Calculated properties

We ran r2SCAN meta-GGA on ZnS (P63mc) (wurtzite structure, in tension along [2-1-10], other stresses relaxed) and found that its min. phonon freq. (22.5% tensile strain, small-supercell q-points, excl. Γ acoustic modes, imaginary if < 0) is 0.85 THz.
We ran r2SCAN meta-GGA on NbAl3 (niobium trialuminide) (I4/mmm) (D0₂₂, uniaxial tension along [001], other stresses relaxed) (remark: past the first instability in r2SCAN) and found that its min. phonon freq. (17.5% tensile strain, small-supercell q-points, excl. Γ acoustic modes, imaginary if < 0) is -1.45 THz and its min. phonon freq. (20% tensile strain, small-supercell q-points, excl. Γ acoustic modes, imaginary if < 0) is -2.58 THz.
When Ni3Al (trinickel aluminide) (Pm-3m) (L1_2 phase, under uniaxial tensile stress along [100]) is calculated with DFT (PBEsol) (remark: past the first instability in PBEsol), the min. phonon freq. (12.5% tensile strain, small-supercell q-points, excl. Γ acoustic modes, imaginary if < 0) is 1.38 THz, the min. phonon freq. (20% tensile strain, small-supercell q-points, excl. Γ acoustic modes, imaginary if < 0) is -2.27 THz and the min. phonon freq. (30% tensile strain, small-supercell q-points, excl. Γ acoustic modes, imaginary if < 0) is -4.16 THz.
When ZnTe (F-43m) (in tension along [111], other stresses relaxed) is calculated with r2SCAN meta-GGA, the min. phonon freq. (12.5% tensile strain, small-supercell q-points, excl. Γ acoustic modes, imaginary if < 0) is 1.36 THz.
When RuSi (ruthenium monosilicide) (Pm-3m) (uniaxial strain ⊥ (110), zero transverse strain) is calculated with r2SCAN meta-GGA (remark: past the first instability in r2SCAN), the min. phonon freq. (9% tensile strain, small-supercell q-points, excl. Γ acoustic modes, imaginary if < 0) is -3.18 THz, the min. phonon freq. (12% tensile strain, small-supercell q-points, excl. Γ acoustic modes, imaginary if < 0) is -4.81 THz and the min. phonon freq. (18% tensile strain, small-supercell q-points, excl. Γ acoustic modes, imaginary if < 0) is -6.42 THz.
When BAs (boron arsenide) (F-43m) (biaxial tension, εxx = εyy, σzz = 0, z ⊥ (111)) is calculated with r2SCAN meta-GGA, the frequency of the softest non-translational phonon mode in a small supercell under 16% biaxial strain (negative values denote imaginary modes) is 4.02 THz.
When NiAl (nickel monoaluminide) (Pm-3m) (uniaxial strain ⊥ (110), zero transverse strain) is calculated with r2SCAN meta-GGA, the min. phonon freq. (6% tensile strain, small-supercell q-points, excl. Γ acoustic modes, imaginary if < 0) is 2.36 THz and the min. phonon freq. (9% tensile strain, small-supercell q-points, excl. Γ acoustic modes, imaginary if < 0) is 1.59 THz.
When InP (indium phosphide) (P6_3mc) (wurtzite, uniaxial tension along [2-1-10], all other stress components relaxed) is calculated with r2SCAN meta-GGA, the min. phonon freq. (22.5% tensile strain, small-supercell q-points, excl. Γ acoustic modes, imaginary if < 0) is 1.04 THz.
When AlAs (F-43m) (in shear on (111) along [-1-12], other stresses relaxed) is calculated with r2SCAN meta-GGA (remark: past the first instability in r2SCAN), the minimum phonon frequency over q-points commensurate with a small supercell at a shear strain of 31.5% (excluding acoustic modes at Γ, imaginary given as negative) is -0.59 THz.
We ran r2SCAN meta-GGA on BP (boron phosphide) (F-43m) ([100] tensile deformation with full transverse and shear relaxation) (remark: past the first instability in r2SCAN) and found that its min. phonon freq. (30% tensile strain, small-supercell q-points, excl. Γ acoustic modes, imaginary if < 0) is 1.99 THz.
We ran r2SCAN meta-GGA on CoAl (Pm-3m) (under a constant hydrostatic tension of 2 GPa, in tension along [111], other stresses relaxed, stress and strain counted from the hydrostatic state) (remark: run without spin, though a magnetic state lies lower at the highest stress) and found that its min. phonon freq. (20% tensile strain, small-supercell q-points, excl. Γ acoustic modes, imaginary if < 0) is 2.08 THz.
We ran r2SCAN meta-GGA on TiSi2 (titanium disilicide) (P6_222) (C40, tension ∥ [0001], all other σij = 0) (remark: past the first instability in r2SCAN) and found that its min. phonon freq. (12.5% tensile strain, small-supercell q-points, excl. Γ acoustic modes, imaginary if < 0) is -1.95 THz, its min. phonon freq. (15% tensile strain, small-supercell q-points, excl. Γ acoustic modes, imaginary if < 0) is -3.76 THz and its min. phonon freq. (17.5% tensile strain, small-supercell q-points, excl. Γ acoustic modes, imaginary if < 0) is -5.03 THz.
We ran r2SCAN meta-GGA on TaAl3 (I4/mmm) (D022 structure, under a constant hydrostatic pressure of 8 GPa, in shear on (001) along [010], other stresses relaxed, stress and strain counted from the hydrostatic state) and found that its minimum phonon frequency over q-points commensurate with a small supercell at a shear strain of 14% (excluding acoustic modes at Γ, imaginary given as negative) is 2.98 THz and its minimum phonon frequency over q-points commensurate with a small supercell at a shear strain of 21% (excluding acoustic modes at Γ, imaginary given as negative) is 1.12 THz.
When AlN (aluminum nitride) (F-43m) (under (111)[11-2] shear, all other stress components relaxed) is calculated with r2SCAN meta-GGA, the minimum phonon frequency over q-points commensurate with a small supercell at a shear strain of 31.5% (excluding acoustic modes at Γ, imaginary given as negative) is 6.27 THz.